Calculated properties

Compound	Case	Method	Remark	C44 [GPa]	C55 [GPa]	C66 [GPa]
yttrium-doped ZrO₂ in the polar Pca2_1 phase, Y on 12.5% of cation sites with compensating V_O on 3.12% of O sites	(001) thin film under +2% epitaxial strain, equal biaxial, one Zr₂₈Y₄O₆₂ SQS supercell, single-domain, Cartesian 1 along the longest lattice vector of the polar cell, 3 along +P with fluorite as the zero of polarization	PBEsol	not checked against measurements; a more distorted form of the stress-free polar phase is lower	66	54	81
gallium-doped ZrO₂ in the polar Pca2_1 phase, Ga on 12.5% of cation sites with compensating V_O on 3.12% of O sites	(001) thin film under 0% epitaxial strain, equal biaxial, one Zr₂₈Ga₄O₆₂ SQS supercell, single-domain, Cartesian 1 along the longest lattice vector of the polar cell, 3 along +P with fluorite as the zero of polarization	r2SCAN+rVV10	not checked against measurements; the polar phase is strongly distorted	65	47	61